Simulation summary

DD-PBE0 on HSE06 geometries gives a complex of a gallium atom occupying an indium lattice site and the fluorine interstitial (Ga$_{In}$–F$_{i}$) in bixbyite diindium trioxide (charge 0, spin 1/2, on the In site with 6 O at a mean 2.18 Å, about C1 symmetry, nucleus: In with 6 O at 2.13 to 2.24 Å, 4.47 Å from the atom with the most spin) a quadrupolar coupling constant C$_Q$ of ¹¹⁵In of 138 MHz and a N↑ − N↓ in the atom's Voronoi cell of 0.001 electrons.